| formula | case | method | remark | result |
|---|---|---|---|---|
| near-interfacial V_O in an amorphous ZrO₂/SiO₂ bilayer, both layers amorphous | at a depth of 5.6 Å in amorphous SiO₂ from interface 2, 2-fold coordinated by Si | HSE06 | one site in one model; a metastable level; includes a wider rearrangement of the stack; this method missed its lab check | transition level above valence band of amorphous ZrO2 (+1/0) 2.14 eV; transition level below conduction band of amorphous ZrO2 (+1/0) 2.92 eV; transition level above valence band of amorphous SiO2 (+1/0) 2.65 eV; transition level below conduction band of amorphous SiO2 (+1/0) 4.82 eV |
| substitutional Zr on an Al site near the amorphous ZrO₂/amorphous Al₂O₃ interface | at a depth of 1.0 Å in amorphous Al₂O₃ from interface 1, 5-fold coordinated by O | r2SCAN | one site in one model; a metastable level in HSE06; the glass itself may hold the carrier; the same calculation in HSE06 missed its lab check | transition level above valence band of amorphous ZrO2 (+1/0) 3.92 eV |